## LiF(100), top Li atom (originally bonded to 5 F) carrying 1 SCH3 (the surface has 1 F fewer), 1.18 nm² cell
r2SCAN+rVV10 results
Bader charge of the Li atom: 0.91 e
total net charge on the ligands (Bader): -0.86 e
distance the Li atom is displaced outwards: 0.12 Å
bond length from the Li atom to its nearest bonded surface atom: 1.88 Å
no. of Li-surface bonds left: 4